Task: estimate the TASK result for an O vacancy with added N near the interface of amorphous HfO2 on amorphous In2O3 (1.0 Å into the amorphous HfO2 from interface 1) (remark: one site in one model; a metastable level in HSE06; the same calculation in HSE06 missed its lab check).
Answer: (+1/0) charge transition level above the a-In₂O₃ VBM 1.06 eV and (0/-1) charge transition level above the a-In₂O₃ VBM 0.89 eV

Q: What does ωB97X-D3(BJ) give for gaseous AsH2(OMe)⁻ (doublet, anion of: methoxyarsine) (remark: the ion is at best metastable)?
A: The As–H interatomic distance (central atom to ligand) is 1.527 Å, the distance between the arsenic and oxygen atoms is 2.229 Å, the H–As–H angle is 93 degrees and the H–As–O interatomic angle is 86 degrees.

Task: estimate the r²SCAN result for an O atom (bonded to 2 In and 1 Ga at 1.96 to 2.09 Å) in amorphous multicomponent oxide with In, Ga and Zn cations in a mole ratio of 2:3:1 (defect-free, quenched sample 2) (remark: such values missed their lab check; a learned potential made the glass).
Answer: ¹⁷O quadrupolar coupling constant C_Q 4.98 MHz and EFG tensor asymmetry 0.33

Task: estimate the GGA-PBEsol result for a cell of 16 MgO formula units in the NaCl structure with 4 Be substituting for Mg (one quasi-random cell, (001) film at 0% biaxial strain, space group P1) (remark: not checked against measurements).
Answer: strain energy relative to the unstrained cell 0.0 meV per formula unit and avg. in-plane stress (tensile +, compressive −) 0.0 GPa

Task: estimate the r2SCAN+rVV10 result for Hf(OtBu)4 adsorbed on TiN(111), with a full layer of O in the places of the next N, and H on one O in three (coverage 0.62 per nm², intact) (remark: an idealized termination; at best metastable, as a reacted form is lower in r2SCAN+rVV10).
Answer: min. d(Hf–O), adsorbate Hf to surface O 2.32 Å, shortest hydrogen bond donated by surface O-H groups, H···O distance 1.48 Å, largest Δr(Hf–O) upon adsorption 0.104 Å, largest Δr(C–O) upon adsorption 0.049 Å and largest Δr(C–H) upon adsorption -0.010 Å

Task: estimate the r2SCAN+rVV10 result for a free-standing (011) slab of polar orthorhombic (Pca21) HfO₂ with 6 cation layers (polar axis c, with 3 H2O taken up on each face and 1 × (H⁺ taken off on the positive face and H⁺ added on the negative face) per 37 Å² cell) (remark: not checked against measurements).
Answer: avg. O bond length (O CN = 3, negative polar face) 2.10 Å, mean net atomic charge from Bader analysis for oxygen bonded to 3 cations on the face at the negative end of the polarisation -1.31 e, average length of the bond from OH to its 1 coordinating metal ion at the negative polar termination 2.07 Å, mean net charge from Bader analysis of OH with 1 cation neighbour on the polarisation's negative face -0.67 e, avg. OH–cation bond length (CN 2, negative polar face) 2.20 Å and mean q_Bader of OH bound to 2 cations (P− surface) -0.71 e

Q: What does r²SCAN give for an O atom (bonded to 3 Ga; 3.95 Å from the defect) at interstitial H (charge -1; as H on metal; nearest metals Ga at 1.5 Å, Ga at 1.9 Å, Ga at 2.9 Å, Ga at 3.2 Å and Ga at 3.3 Å) in Ga₂O₃ in the amorphous state (remark: not checked against measurements; a learned potential made the glass; usually not the lowest form at this charge; without the cell's charged background, about 0.2 eV higher per unit of positive charge; with the core hole its sign may differ)?
A: The initial-state O 1s binding energy relative to the average for oxygen in the defect-free film is -0.45 eV and the initial-state O 1s core-level binding energy shift relative to the same atom in the defect-free structure is -0.08 eV.

Q: What does r²SCAN give for an O atom (bonded to 3 In and 1 Ga; to 2 In and 1 Ga without the defect; 3.55 Å from the defect) at an O vacancy holding one H (charge -1; as H on metal; the missing O was bonded to 2 In and 2 Zn; nearest metals Zn at 1.9 Å, In at 2.0 Å, In at 2.5 Å, Zn at 2.8 Å and In at 3.5 Å) in a-InGaZnO₄ obtained at a quenching rate of 270 K ps⁻¹ (remark: such values missed their lab check; a learned potential made the glass; metals trap two of the electrons, and in HSE06 such forms are almost never as stable as charge +1; includes a lasting rearrangement of the glass; the sign means little, as η is near 1)?
A: The ¹⁷O quadrupolar coupling constant C_Q is -3.47 MHz and the EFG tensor asymmetry is 0.93.

Task: estimate the harmonic transition-state theory on r2SCAN+rVV10//rev-vdW-DF2 result for dissociation of adsorbed CH₃OH into adsorbed CH₂OH and an adsorbed H atom on Si-terminated PtSi(011) (axes b < a < c) (remark: the same calculation in rev-vdW-DF2 missed its lab check on barriers).
Answer: base-10 logarithm of the forward reaction rate constant in s⁻¹ at 200 °C -1.7, base-10 logarithm of the forward reaction rate constant in s⁻¹ at 300 °C 0.9, base-10 logarithm of the forward reaction rate constant in s⁻¹ at 400 °C 2.7, log10(k_rev/s⁻¹) at 300 °C, per site at unit coverages -5.1 and log10 of the reactive sticking probability at 300 °C -7.0

Task: estimate the scalar-relativistic PBE0 result for the Au–Bi pair (neutral atoms, isolated) (lowest electronic state found, spin-unrestricted) (remark: unlike r2SCAN's).
Answer: excess of α over β electrons at an interatomic distance of 0.6 Å 4

Task: estimate the r²SCAN result for an In atom (bonded to 6 O; 2.57 Å from the defect) at an O vacancy holding two H (charge +2; as one H on metal and a hydroxyl; the missing O was bonded to 3 In; nearest metals In at 1.8 Å, In at 2.2 Å, In at 2.3 Å, In at 3.7 Å and In at 3.7 Å) in amorphous InGaO_x (In/Ga = 3/1) (remark: such values missed their lab check, which had only other elements; a learned potential made the glass).
Answer: ¹¹⁵In C_Q 195 MHz and EFG tensor asymmetry 0.34

Q: What does r2SCAN+rVV10 give for rutile TiO2 with 1 Ge for Ti in 8 formula units ((110) film at +2% biaxial strain, space group C2/m) (remark: not checked against measurements; for one orientation of the dopants)?
A: The effective number of nearest neighbors around Ge is 5.9, the greatest distance of any Ge atom from its ideal site is 0.00 Å and the greatest distance of any O atom from its ideal site is 0.06 Å.

Q: What does r2SCAN-D4//ωB97X-D3(BJ) give for the gas-phase dissociative ionization e⁻ + BFCl → BCl⁺ + F + 2 e⁻ (remark: not checked against measurements)?
A: The Eth (thermochemical, 0 K) is 15.32 eV.

Task: estimate the r2SCAN+rVV10 result for NH3 adsorbed on GaN(0001), with H on three in four of the top Ga atoms (coverage 0.95 per nm², intact) (remark: not checked against measurements; the slab has an unscreened polarization field).
Answer: E_ads (negative for stable adsorption) -2.01 eV

Q: What does r²SCAN give for one impact of a neutral 25 eV Ar atom on initially clean Si(100)-p(2×2) buckled-dimer surface with Cl at a coverage of 10.2 × 10¹⁴ cm⁻² (incident along the normal, aimed at a point 0.1 Å from the highest atom, which is Cl, on a line that passes 0.10 Å from Cl 1.0 Å above the top and 1.68 Å from Si at the top, slab at 0 K) (remark: not checked against measurements; a longer run might end differently; one trajectory, not a mean)?
A: The net energy change of the relaxed slab plus any departed species at rest, relative to the pristine slab and the free projectile is 3.78 eV.

Q: What does r²SCAN give for substitutional copper on the titanium site in tetragonal perovskite PbTiO₃ (remark: this charge state isn't settled)?
A: The r_min(Cu–O), charge state q = +1 is 1.93 Å, the off-centre displacement of the Cu atom at charge +1 is 0.10 Å, the r_min(Cu–O), charge state q = -1 is 1.93 Å, the off-centre displacement of the Cu atom at charge -1 is 0.04 Å, the r_min(Cu–O), charge state q = -3 is 2.00 Å and the off-centre displacement of the Cu atom at charge -3 is 0.28 Å.

Task: estimate the r2SCAN with semicore states result for an In atom (bonded to 6 O at 2.10 to 2.35 Å) in amorphous multicomponent oxide with In, Ga and Zn cations in a mole ratio of 3:1:1 (defect-free, quenched sample 2) (remark: such values missed their lab check, which had only other elements; a learned potential made the glass).
Answer: ¹¹⁵In C_Q -292 MHz

Q: What does ωB97M-V//ωB97X-D3(BJ) give for gaseous MoOI2 (name: diiodooxomolybdenum) (remark: not checked against measurements)?
A: The IP_ad is 8.85 eV and the adiabatic EA is 2.49 eV.

Task: estimate the r²SCAN result for an O atom (bonded to 3 In and 1 Zn; 3.16 Å from the defect) at an O vacancy holding one H (charge +1; as H on metal; the missing O was bonded to 3 In and 1 Ga; nearest metals In at 2.2 Å, In at 2.2 Å, In at 2.3 Å, Ga at 2.4 Å and In at 3.1 Å) in amorphous In-Ga-Zn oxide (In:Ga:Zn = 4:1:1) (remark: such values missed their lab check; a learned potential made the glass).
Answer: ¹⁷O quadrupolar coupling constant C_Q 2.78 MHz and EFG tensor asymmetry 0.54

Q: What does ωB97X-D3(BJ) give for gaseous LaCl3(NH3)⁻ (doublet, anion of: amminetrichlorolanthanum)?
A: The spin population on the ammine ligand from Hirshfeld analysis is 0.08.

Task: estimate the rev-vdW-DF2 result for HCOO(ads) on Pt(111).
Answer: minimum bond length from adsorbed-species oxygen to surface platinum 2.11 Å, r(O–C) within the adsorbate 1.26 Å and r(C–H) within the adsorbate 1.11 Å

Task: estimate the RPBE//rev-vdW-DF2 result for CH₃CHC(O)CCHC(ads) on Mo(110) (remark: the same calculation in rev-vdW-DF2 missed its lab check).
Answer: formation energy taking CH₄(g), H₂O(g) and H₂(g) as reference states 6.78 eV

Task: estimate the scalar-relativistic PBE0 result for an isolated pair of neutral La and Os atoms (lowest electronic state found, relative to the separate atoms) (remark: not checked against measurements; lacks spin-orbit coupling, which matters here).
Answer: interatomic potential energy U(r) at r = 1.1 Å 192.1 eV, interatomic potential energy U(r) at r = 1.2 Å 116.6 eV, interatomic potential energy U(r) at r = 1.3 Å 69.70 eV, interatomic potential energy U(r) at r = 1.4 Å 40.25 eV, interatomic potential energy U(r) at r = 1.5 Å 21.69 eV and interatomic potential energy U(r) at r = 1.6 Å 10.07 eV

Task: estimate the r2SCAN+rVV10 result for a shorted capacitor of polar (Pca21) Hf0.5Zr0.5O2 (001) between Rh(110) electrodes (8 cation planes thick, ordered alloy, fcc Rh strained to fit the film, abrupt single-domain model, polarization counted from cubic fluorite) (remark: not checked against measurements).
Answer: minor principal strain imposed on the electrode to fit the film (positive in tension) -2.3 % and higher principal misfit strain in the electrode fitted to the film (+ tensile, − compressive) -0.5 %